DFT results

Q: What does r2SCAN give for a near-interface oxygen vacancy at SiO₂/4H-SiC(11̄00) (2-coordinated site (all Si) in amorphous SiO₂, 1.2 Å away from interface 2) (remark: one site in one model; shallow levels aren't counted; the defect moves or rebonds away from this site)?
A: The stable charge with the Fermi level at the VBM of 4H-SiC is 0.00 e and the stable charge with the Fermi level at the CBM of 4H-SiC is -2 e.

Task: estimate the HISS result for a near-interface oxygen vacancy at Al₂O₃/4H-SiC(0001) (amorphous Al₂O₃ on 4H-SiC(0001) (Si face), interface no. 1, 4.8 Å from the interface into the Al₂O₃, site with 4 Al nearest neighbours) (remark: one site in one model; shallow levels aren't counted; a lower structure may be missing).
Answer: stable charge with the Fermi level at the VBM of 4H-SiC 2 e and stable charge with the Fermi level at the CBM of 4H-SiC 0.00 e